Computed values

Task: estimate the r²SCAN+D4 result for Ta2Nb2C3S2 (space group R3m).
Answer: mass density 8.71 g cm⁻³, energy relative to competing phases 52 meV per atom and Fermi-level density of states 0.21 per eV per atom

Task: estimate the SCAN result for GeRu3O8 (space group Pmmm, No. 47).
Answer: mass density 6.78 g cm⁻³

Q: What does r²SCAN+rVV10 give for BiSbTe4 (space group Cm, No. 8)?
A: The mass density is 6.73 g cm⁻³, the energy relative to competing phases is 40 meV per atom and the E_coh per atom is 2.69 eV/atom.

Task: estimate the r2SCAN result for Ag2ZnSiO4 (space group P2_1/c, No. 14).
Answer: mass density 6.01 g cm⁻³, energy relative to competing phases 10 meV per atom and E_coh per atom 4.51 eV/atom

Task: estimate the PBEsol result for La2Ga3AlN6 (space group P1, No. 1).
Answer: mass density 6.06 g cm⁻³

Q: What does r2SCAN give for Zr2TiAu4 (space group I4/mmm)?
A: The mass density is 12.97 g cm⁻³, the energy relative to competing phases is 57 meV per atom, the E_coh per atom is 4.79 eV/atom and the Fermi-level density of states is 0.44 per eV per atom.

Task: estimate the r2SCAN result for Ir2OsTe6 (space group Pnma, No. 62).
Answer: mass density 10.19 g cm⁻³, energy relative to competing phases 1 meV per atom and E_coh per atom 4.28 eV/atom

Task: estimate the r2SCAN result for BaSiC (space group P2, No. 3).
Answer: mass density 3.73 g cm⁻³, energy relative to competing phases 148 meV per atom and E_coh per atom 5.00 eV/atom

Q: What does r²SCAN+rVV10 give for Ba5PrCoHf5O18 (space group R3, No. 146)?
A: The mass density is 8.00 g cm⁻³ and the energy relative to competing phases is 68 meV per atom.

Q: What does r²SCAN+U give for Ba6HgMn4O15 (space group R32)?
A: The mass density is 6.45 g cm⁻³ and the energy relative to competing phases is 17 meV per atom.

Task: estimate the r2SCAN result for AgAuSb2Te4 (space group C2/c, No. 15).
Answer: mass density 6.93 g cm⁻³, energy relative to competing phases 12 meV per atom and E_coh per atom 2.67 eV/atom

Task: estimate the r²SCAN+U result for Ni10Si2AsO16 (space group R-3m).
Answer: mass density 5.78 g cm⁻³, energy relative to competing phases 58 meV per atom and Fermi-level density of states 0.22 per eV per atom

Task: estimate the r2SCAN result for TiMo4N3 (space group P2_1/m, No. 11).
Answer: mass density 8.61 g cm⁻³, E_coh per atom 5.91 eV/atom and Fermi-level density of states 0.468 per eV per atom

Q: What does r2SCAN give for GaP (space group P42/mnm)?
A: The mass density is 3.91 g cm⁻³, the energy relative to competing phases is 91 meV per atom and the E_coh per atom is 3.55 eV/atom.
As measured, GaP (F-43m) has a density of 4.13 g/cm³ (theoretical density). As measured, GaP (zincblende, F-43m) has a cohesive energy of 174 kcal/mol, or 3.77 eV per atom.

Q: What does r2SCAN give for Ta3BC2 (space group P-3m1)?
A: The mass density is 14.01 g cm⁻³, the energy relative to competing phases is 67 meV per atom, the E_coh per atom is 8.23 eV/atom and the Fermi-level density of states is 0.30 per eV per atom.

Task: estimate the r2SCAN result for Se2S (space group P2_1/c, No. 14).
Answer: mass density 3.46 g cm⁻³, energy relative to competing phases 41 meV per atom and E_coh per atom 2.63 eV/atom

Task: estimate the r2SCAN result for InI3 (space group C2/m).
Answer: mass density 4.88 g cm⁻³, energy relative to competing phases -104 meV per atom and E_coh per atom 2.17 eV/atom
Experiment gives InI3 (P21/c) a density of 4.68 g/cm³ and a cohesive energy of 2.06 eV per atom (heats of formation).

Task: estimate the r2SCAN result for OsGe2 (osmium digermanide) (space group C2/m, No. 12).
Answer: mass density 11.81 g cm⁻³, energy relative to competing phases -12 meV per atom, E_coh per atom 5.32 eV/atom and Fermi-level density of states 0.09 per eV per atom
Measurements on OsGe2 (C2/m) find a density of 11.1 g/cm³ (monoclinic, pycnometric).

Task: estimate the r²SCAN+rVV10 result for CdI (space group R3m, No. 160).
Answer: mass density 5.38 g cm⁻³, energy relative to competing phases 54 meV per atom and E_coh per atom 1.87 eV/atom

Task: estimate the r2SCAN result for YCl3 (yttrium chloride) (space group R-3c, No. 167).
Answer: mass density 2.85 g cm⁻³, energy relative to competing phases 13 meV per atom and E_coh per atom 4.60 eV/atom
In the lab, YCl3 (C2/m) shows a density of 2.67 g/cm³ and a cohesive energy of 4.64 eV per atom (heats of formation).

Q: What does r²SCAN+rVV10 give for Cs2H (space group Pbcn, No. 60)?
A: The mass density is 3.12 g cm⁻³, the E_coh per atom is 1.40 eV/atom and the Fermi-level density of states is 0.398 per eV per atom.

Task: estimate the r²SCAN+rVV10 result for Rb2CuPd2S4 (space group Fmmm, No. 69).
Answer: mass density 4.44 g cm⁻³, energy relative to competing phases 34 meV per atom and E_coh per atom 3.78 eV/atom

Task: estimate the r²SCAN+U result for Cu3O4 (space group P2_1/c, No. 14).
Answer: mass density 5.55 g cm⁻³

Task: estimate the rev-vdW-DF2 result for In4Te2Se3 (space group P-3m1, No. 164).
Answer: mass density 6.38 g cm⁻³, energy relative to competing phases 20 meV per atom and Fermi-level density of states 0.22 per eV per atom